First-principles data

According to the Bethe-Salpeter equation (on r2SCAN's bands), neodymium hydride oxide (NdHO) [F4̄3m] has an Eb^BSE (lowest singlet exciton) of 0.465 eV, an E(first bright exciton) − E(S1) of 0.000 meV, an energy of the first non-dark singlet exciton relative to the lowest singlet of 0.000 meV, a total oscillator strength f_tot of the first bright exciton of 9.78 per nm³, a lowest bright exciton oscillator strength for optimally polarised light of 9.8 per nm³ and a ΔEST of 115.6 meV.
At the the Bethe-Salpeter equation (on r2SCAN's bands) level, PdRe₂O₈ [C2/c] shows an Eb^BSE (lowest singlet exciton) of 1.389 eV, an E(first bright exciton) − E(S1) of 74 meV, an energy of the first non-dark singlet exciton relative to the lowest singlet of 74 meV, a total oscillator strength f_tot of the first bright exciton of 0.21 per nm³, a lowest bright exciton oscillator strength for optimally polarised light of 0.6 per nm³ and a ΔEST of 567.3 meV.
According to the Bethe-Salpeter equation (on r2SCAN's bands), K₁₀Ge(PO₄)₄ [P1] (gap: G0W0) has an Eb^BSE (lowest singlet exciton) of 1.316 eV, an E(first bright exciton) − E(S1) of 0.000 meV, an energy of the first non-dark singlet exciton relative to the lowest singlet of 0.000 meV, a total oscillator strength f_tot of the first bright exciton of 0.59 per nm³, a lowest bright exciton oscillator strength for optimally polarised light of 1.8 per nm³ and a ΔEST of 1524.2 meV.
At the the Bethe-Salpeter equation (on r2SCAN's bands) level, AlH₂SICl₂ [P2₁] (gap: G0W0) shows an Eb^BSE (lowest singlet exciton) of 1.208 eV, an E(first bright exciton) − E(S1) of 79 meV, an energy of the first non-dark singlet exciton relative to the lowest singlet of 0.000 meV and a ΔEST of 303.0 meV.
At the the Bethe-Salpeter equation (on r2SCAN's bands) level, strontium dioxide (SrO₂) [I4/mmm] (gap: G0W0) shows an Eb^BSE (lowest singlet exciton) of 1.812 eV, an E(first bright exciton) − E(S1) of 0.000 meV, an energy of the first non-dark singlet exciton relative to the lowest singlet of 0.000 meV, a total oscillator strength f_tot of the first bright exciton of 0.12 per nm³, a lowest bright exciton oscillator strength for optimally polarised light of 0.2 per nm³ and a ΔEST of 1106.9 meV.
At the the Bethe-Salpeter equation (on r2SCAN's bands) level, TeSeO₄ [Pbam] shows an Eb^BSE (lowest singlet exciton) of 0.518 eV, an E(first bright exciton) − E(S1) of 0.000 meV, an energy of the first non-dark singlet exciton relative to the lowest singlet of 0.000 meV, a total oscillator strength f_tot of the first bright exciton of 1.61 per nm³, a lowest bright exciton oscillator strength for optimally polarised light of 4.8 per nm³ and a ΔEST of 437.2 meV.
At the the Bethe-Salpeter equation (on r2SCAN's bands) level, vacancy-ordered double perovskite Rb2TiCl6 [Fm-3m] shows an Eb^BSE (lowest singlet exciton) of 1.763 eV, an E(first bright exciton) − E(S1) of 433 meV, an energy of the first non-dark singlet exciton relative to the lowest singlet of 433 meV, a total oscillator strength f_tot of the first bright exciton of 0.87 per nm³, a lowest bright exciton oscillator strength for optimally polarised light of 0.9 per nm³ and a ΔEST of 170.9 meV.
At the the Bethe-Salpeter equation (on r2SCAN's bands) level, Na₅Ge₂Se₅ [P1̄] shows an Eb^BSE (lowest singlet exciton) of 0.296 eV, an E(first bright exciton) − E(S1) of 39 meV, an energy of the first non-dark singlet exciton relative to the lowest singlet of 19 meV, a total oscillator strength f_tot of the first bright exciton of 0.45 per nm³, a lowest bright exciton oscillator strength for optimally polarised light of 1.4 per nm³ and a ΔEST of 169.9 meV.
According to the Bethe-Salpeter equation (on r2SCAN's bands), Ta₂O₃Br₃ [Pmmm] (gap: G0W0) has an Eb^BSE (lowest singlet exciton) of 0.619 eV, an energy of the first non-dark singlet exciton relative to the lowest singlet of 23 meV and a ΔEST of 318.1 meV.
According to the Bethe-Salpeter equation (on r2SCAN's bands), barium metavanadate (BaV₂O₆) [C2/m] has an Eb^BSE (lowest singlet exciton) of 1.958 eV, an E(first bright exciton) − E(S1) of 197 meV, an energy of the first non-dark singlet exciton relative to the lowest singlet of 10 meV, a total oscillator strength f_tot of the first bright exciton of 0.20 per nm³, a lowest bright exciton oscillator strength for optimally polarised light of 0.6 per nm³ and a ΔEST of 174.0 meV.
According to the Bethe-Salpeter equation (on r2SCAN's bands), GaAlH₄SeSBrCl₅ [P1] (gap: G0W0) has an Eb^BSE (lowest singlet exciton) of 1.376 eV, an E(first bright exciton) − E(S1) of 0.000 meV, an energy of the first non-dark singlet exciton relative to the lowest singlet of 0.000 meV, a total oscillator strength f_tot of the first bright exciton of 0.17 per nm³, a lowest bright exciton oscillator strength for optimally polarised light of 0.5 per nm³ and a ΔEST of 472.7 meV.
According to the Bethe-Salpeter equation (on r2SCAN's bands), KNaSi2O5 [P21/c] has an Eb^BSE (lowest singlet exciton) of 1.061 eV, a ΔEST of 181.5 meV, a lowest bright exciton oscillator strength for optimally polarised light of 1.2 per nm³, a total oscillator strength f_tot of the first bright exciton of 0.39 per nm³, an energy of the first non-dark singlet exciton relative to the lowest singlet of 0.000 meV and an E(first bright exciton) − E(S1) of 0.000 meV.
According to the Bethe-Salpeter equation (on r2SCAN's bands), Ca₂Sn₃O₈ [R3̄m] (gap: G0W0) has an Eb^BSE (lowest singlet exciton) of 0.439 eV, an E(first bright exciton) − E(S1) of 67 meV, an energy of the first non-dark singlet exciton relative to the lowest singlet of 67 meV, a total oscillator strength f_tot of the first bright exciton of 0.90 per nm³, a lowest bright exciton oscillator strength for optimally polarised light of 1.4 per nm³ and a ΔEST of 61.1 meV.
At the the Bethe-Salpeter equation (on r2SCAN's bands) level, HfGeBr₄Cl₂ [P1] (gap: HSE06) shows an Eb^BSE (lowest singlet exciton) of 1.034 eV, an E(first bright exciton) − E(S1) of 0.000 meV, an energy of the first non-dark singlet exciton relative to the lowest singlet of 0.000 meV, a total oscillator strength f_tot of the first bright exciton of 2.74 per nm³, a lowest bright exciton oscillator strength for optimally polarised light of 8.2 per nm³ and a ΔEST of 204.2 meV.
According to the Bethe-Salpeter equation (on r2SCAN's bands), B₃N₃H₂ [P2₁/m] has an Eb^BSE (lowest singlet exciton) of 1.172 eV, an E(first bright exciton) − E(S1) of 109 meV, an energy of the first non-dark singlet exciton relative to the lowest singlet of 109 meV, a total oscillator strength f_tot of the first bright exciton of 8.56 per nm³, a lowest bright exciton oscillator strength for optimally polarised light of 25.7 per nm³ and a ΔEST of 131.7 meV.
According to the Bethe-Salpeter equation (on r2SCAN's bands), BNH [Cm] has an Eb^BSE (lowest singlet exciton) of 1.230 eV, an E(first bright exciton) − E(S1) of 0.000 meV, an energy of the first non-dark singlet exciton relative to the lowest singlet of 0.000 meV, a total oscillator strength f_tot of the first bright exciton of 9.63 per nm³, a lowest bright exciton oscillator strength for optimally polarised light of 28.9 per nm³ and a ΔEST of 146.0 meV.
According to the Bethe-Salpeter equation (on r2SCAN's bands), CsKNaAlH2F4 [I-4m2] has an Eb^BSE (lowest singlet exciton) of 1.489 eV, an E(first bright exciton) − E(S1) of 0.000 meV, an energy of the first non-dark singlet exciton relative to the lowest singlet of 0.000 meV, a total oscillator strength f_tot of the first bright exciton of 4.70 per nm³, a lowest bright exciton oscillator strength for optimally polarised light of 14.1 per nm³ and a ΔEST of 972.9 meV.
According to the Bethe-Salpeter equation (on r2SCAN's bands), PdTc2O8 [P-4] has an Eb^BSE (lowest singlet exciton) of 1.122 eV, an E(first bright exciton) − E(S1) of 115 meV, an energy of the first non-dark singlet exciton relative to the lowest singlet of 115 meV, a total oscillator strength f_tot of the first bright exciton of 0.30 per nm³, a lowest bright exciton oscillator strength for optimally polarised light of 0.5 per nm³ and a ΔEST of 305.7 meV.
At the the Bethe-Salpeter equation (on r2SCAN's bands) level, Ba4YBi2TaO12 [P2/m] (gap: G0W0) shows an Eb^BSE (lowest singlet exciton) of 0.450 eV, an offset of the lowest optically bright exciton above S1 of 0.000 meV, an energy of the first non-dark singlet exciton relative to the lowest singlet of 0.000 meV, a total oscillator strength f_tot of the first bright exciton of 1.46 per nm³, a lowest bright exciton oscillator strength for optimally polarised light of 4.4 per nm³ and a ΔEST of 93.9 meV.
At the the Bethe-Salpeter equation (on r2SCAN's bands) level, Na2MgNb4O8 [P2/m] shows an Eb^BSE (lowest singlet exciton) of 0.193 eV, a ΔEST of 61.4 meV, a lowest bright exciton oscillator strength for optimally polarised light of 2.5 per nm³, a total oscillator strength f_tot of the first bright exciton of 0.82 per nm³, an energy of the first non-dark singlet exciton relative to the lowest singlet of 0.000 meV and an offset of the lowest optically bright exciton above S1 of 0.000 meV.
At the the Bethe-Salpeter equation (on r2SCAN's bands) level, KMoF₇ [R3] (gap: G0W0) shows an Eb^BSE (lowest singlet exciton) of 3.511 eV, an E(first bright exciton) − E(S1) of 1096 meV, an energy of the first non-dark singlet exciton relative to the lowest singlet of 302 meV, a total oscillator strength f_tot of the first bright exciton of 0.11 per nm³, a lowest bright exciton oscillator strength for optimally polarised light of 0.2 per nm³ and a ΔEST of 215.2 meV.
According to the Bethe-Salpeter equation (on r2SCAN's bands), BaCu₂O₄ [P4/mnc] has an Eb^BSE (lowest singlet exciton) of 1.603 eV, a ΔEST of 617.7 meV, a lowest bright exciton oscillator strength for optimally polarised light of 1.7 per nm³, a total oscillator strength f_tot of the first bright exciton of 0.57 per nm³, an energy of the first non-dark singlet exciton relative to the lowest singlet of 894 meV and an E(first bright exciton) − E(S1) of 894 meV.
According to the Bethe-Salpeter equation (on r2SCAN's bands), NaFeAlH₆ [P312] has an Eb^BSE (lowest singlet exciton) of 0.961 eV, a ΔEST of 374.9 meV, a lowest bright exciton oscillator strength for optimally polarised light of 0.3 per nm³, a total oscillator strength f_tot of the first bright exciton of 0.19 per nm³, an energy of the first non-dark singlet exciton relative to the lowest singlet of 0.000 meV and an E(first bright exciton) − E(S1) of 676 meV.
At the the Bethe-Salpeter equation (on r2SCAN's bands) level, Rb2Er(SeO3)F3 [R3m] (gap: G0W0) shows an Eb^BSE (lowest singlet exciton) of 1.712 eV, an E(first bright exciton) − E(S1) of 0.000 meV, an energy of the first non-dark singlet exciton relative to the lowest singlet of 0.000 meV, a total oscillator strength f_tot of the first bright exciton of 1.74 per nm³, a lowest bright exciton oscillator strength for optimally polarised light of 2.6 per nm³ and a ΔEST of 1136.9 meV.
At the the Bethe-Salpeter equation (on r2SCAN's bands) level, CaGe(BF4)Cl3 [R-3] (gap: G0W0) shows an Eb^BSE (lowest singlet exciton) of 1.659 eV, an E(first bright exciton) − E(S1) of 0.000 meV, an energy of the first non-dark singlet exciton relative to the lowest singlet of 0.000 meV, a total oscillator strength f_tot of the first bright exciton of 2.35 per nm³, a lowest bright exciton oscillator strength for optimally polarised light of 3.5 per nm³ and a ΔEST of 1058.3 meV.
According to the Bethe-Salpeter equation (on r2SCAN's bands), ditin trioxide (Sn₂O₃) [R3̄] has an Eb^BSE (lowest singlet exciton) of 0.318 eV, a lowest bright exciton oscillator strength for optimally polarised light of 2.5 per nm³, a total oscillator strength f_tot of the first bright exciton of 0.83 per nm³, an energy of the first non-dark singlet exciton relative to the lowest singlet of 0.000 meV and an E(first bright exciton) − E(S1) of 0.000 meV.
According to the Bethe-Salpeter equation (on r2SCAN's bands), zirconium(IV) molybdate (ZrMo₂O₈) [C2/m] has an Eb^BSE (lowest singlet exciton) of 1.076 eV, a ΔEST of 435.3 meV, a lowest bright exciton oscillator strength for optimally polarised light of 0.8 per nm³, a total oscillator strength f_tot of the first bright exciton of 0.26 per nm³, an energy of the first non-dark singlet exciton relative to the lowest singlet of 0.000 meV and an E(first bright exciton) − E(S1) of 118 meV.
At the the Bethe-Salpeter equation (on r2SCAN's bands) level, KIn₄(PF₆)₄I [I4] (gap: G0W0) shows an Eb^BSE (lowest singlet exciton) of 1.484 eV, an E(first bright exciton) − E(S1) of 0.000 meV, an energy of the first non-dark singlet exciton relative to the lowest singlet of 0.000 meV, a total oscillator strength f_tot of the first bright exciton of 1.10 per nm³, a lowest bright exciton oscillator strength for optimally polarised light of 3.3 per nm³ and a ΔEST of 1066.1 meV.
According to the Bethe-Salpeter equation (on r2SCAN's bands), K₂AgVSe₄ [Fddd] has an Eb^BSE (lowest singlet exciton) of 0.401 eV, an E(first bright exciton) − E(S1) of 28 meV, an energy of the first non-dark singlet exciton relative to the lowest singlet of 28 meV, a total oscillator strength f_tot of the first bright exciton of 0.66 per nm³, a lowest bright exciton oscillator strength for optimally polarised light of 2.0 per nm³ and a ΔEST of 126.0 meV.
At the the Bethe-Salpeter equation (on r2SCAN's bands) level, Rb₇Na₃Er₄(IO₃)F₂₁ [R3m] shows an Eb^BSE (lowest singlet exciton) of 2.650 eV, a ΔEST of 932.0 meV, a lowest bright exciton oscillator strength for optimally polarised light of 0.5 per nm³, a total oscillator strength f_tot of the first bright exciton of 0.35 per nm³, an energy of the first non-dark singlet exciton relative to the lowest singlet of 0.000 meV and an E(first bright exciton) − E(S1) of 239 meV.
At the the Bethe-Salpeter equation (on r2SCAN's bands) level, Ca₂RuC₁₈H₁₈Br₆ [P3̄] shows an Eb^BSE (lowest singlet exciton) of 1.748 eV and a ΔEST of 492.8 meV.
According to the Bethe-Salpeter equation (on r2SCAN's bands), ordered Cs₁.₅Na₀.₅MoO₄ [P3̄m1] (gap: G0W0) has an Eb^BSE (lowest singlet exciton) of 2.939 eV, an E(first bright exciton) − E(S1) of 349 meV, an energy of the first non-dark singlet exciton relative to the lowest singlet of 74 meV, a total oscillator strength f_tot of the first bright exciton of 0.22 per nm³, a lowest bright exciton oscillator strength for optimally polarised light of 0.3 per nm³ and a ΔEST of 440.6 meV.